crystal; space group; method; result
Ni2SbTe; P-3m1; r2SCAN meta-GGA; "D_calc 8.03 g/cm3; formation energy ΔEcp relative to the most competing phases 85 meV/atom; cohesive energy 3.68 eV atom⁻¹; DOS at EF 0.56 per eV per atom"
orthorhombic Mo₂GaB₂; Pmmn; GGA-PBEsol; "D_calc 8.60 g/cm3; formation energy ΔEcp relative to the most competing phases 21 meV/atom; DOS at EF 0.25 per eV per atom"
hexagonal LiTaTe₂; P6₃/mmc; r²SCAN+rVV10; "D_calc 8.22 g/cm3; formation energy ΔEcp relative to the most competing phases 60 meV/atom; cohesive energy 4.38 eV atom⁻¹"
tetragonal RbCu₂TaSe₄; I4̄m2; r²SCAN+rVV10; "D_calc 5.11 g/cm3; formation energy ΔEcp relative to the most competing phases 39 meV/atom; cohesive energy 4.35 eV atom⁻¹"
monoclinic CuMgZnTe₃; C2/m; r²SCAN+rVV10; "D_calc 5.28 g/cm3; formation energy ΔEcp relative to the most competing phases 127 meV/atom; cohesive energy 2.94 eV atom⁻¹; DOS at EF 0.39 per eV per atom"
cubic NiAlP; F4̄3m; r2SCAN meta-GGA; "D_calc 4.84 g/cm3; cohesive energy 4.44 eV atom⁻¹; DOS at EF 0.158 per eV per atom"
trigonal In₁₁Si₁₂AsSe₃₆; P321; HSE06+D3; D_calc 5.31 g/cm3
sarcopside-type trinickel bis(orthophosphate); -; r²SCAN+U; "D_calc 4.38 g/cm3; formation energy ΔEcp relative to the most competing phases -31 meV/atom"
rhombohedral Mn₃VON₃; R3m; r2SCAN meta-GGA; "D_calc 4.80 g/cm3; formation energy ΔEcp relative to the most competing phases 32 meV/atom; cohesive energy 5.02 eV atom⁻¹; DOS at EF 0.03 per eV per atom"
tetragonal RhPdCu₂Sn₈Sb₄; I4/mmm; r2SCAN meta-GGA; "D_calc 7.69 g/cm3; cohesive energy 3.35 eV atom⁻¹; DOS at EF 0.349 per eV per atom"
rhombohedral LiBiTe₂; R3̄m; r²SCAN+rVV10; "D_calc 6.68 g/cm3; formation energy ΔEcp relative to the most competing phases 6 meV/atom; cohesive energy 2.90 eV atom⁻¹"
BaSnSeS; P21/c; r²SCAN+rVV10; "D_calc 4.90 g/cm3; formation energy ΔEcp relative to the most competing phases 26 meV/atom; cohesive energy 4.32 eV atom⁻¹"
CuGe6Te7; R-3; r²SCAN+rVV10; "D_calc 5.82 g/cm3; formation energy ΔEcp relative to the most competing phases 41 meV/atom; cohesive energy 3.31 eV atom⁻¹; DOS at EF 0.09 per eV per atom"
orthorhombic MgAl₂Sb₂Te; Imm2; r²SCAN+rVV10; "D_calc 4.07 g/cm3; formation energy ΔEcp relative to the most competing phases 67 meV/atom; cohesive energy 3.33 eV atom⁻¹"
rhombohedral K₃Pt₁₀Si₅; R32; r2SCAN meta-GGA; "D_calc 11.38 g/cm3; cohesive energy 5.28 eV atom⁻¹; DOS at EF 0.26 per eV per atom"
tetragonal WFeAl₄; P4/mmm; r2SCAN meta-GGA; "D_calc 6.86 g/cm3; cohesive energy 4.58 eV atom⁻¹; DOS at EF 0.446 per eV per atom"